{"formula": "VSn₂TaTe₇Se", "sg": "No. 6", "case": "at 8 GPa", "xc": "rev-vdW-DF2", "density of states within about 0.4 eV of the Fermi level [states/eV per atom]": 0.485}
{"formula": "platinum nickel germanide PtNiGe₂", "sg": "No. 6", "case": "+1.2% (100) biaxial strain", "xc": "DFT-PBEsol", "density of states within about 0.4 eV of the Fermi level [states/eV per atom]": 0.309, "energy relative to the unstrained cell [meV/atom]": 2.823, "mean in-plane stress, positive in tension [GPa]": 2.594}